First-principles data

Pt2CoFe (Pmm2) by EAM (force field) -> bulk modulus 221 GPa